Calculated properties

According to GGA-PBEsol, a (100) film of InSb (approximately 14 Å thick, with Bi on the outermost Sb sites) has an average nearest-neighbor distance of 3.010 Å, a geometric thickness (center to center of the outermost atoms) of 12.40 Å and a substituent–host NN distance in the slab of 3.027 Å. At the GGA-PBE level, neutral hydrogen in an interstitial position (H_i) in monazite-type BiAsO4 (24-atom simulation cell) shows a total spin moment m_s of the cell of 1 μ_B and a largest local spin magnetic moment μ_spin of 0.224 μ_B.